Simulation summary

Formula & Case & Method & Remark & Potential energy of interaction with the atoms 1.1 Å apart [eV] & Potential energy of interaction with the atoms 1.2 Å apart [eV] & Potential energy of interaction with the atoms 1.3 Å apart [eV] & Potential energy of interaction with the atoms 1.4 Å apart [eV] & Potential energy of interaction with the atoms 1.5 Å apart [eV] & Potential energy of interaction with the atoms 1.6 Å apart [eV] \\
\hline
pair of neutral Rh and Ir atoms in vacuum & lowest electronic state found, relative to the separate atoms & scalar-relativistic CCSD(T) & not checked against measurements; lacks spin-orbit coupling, which matters here & 148.4 & 89.53 & 53.49 & 31.49 & 18.07 & 9.519 \\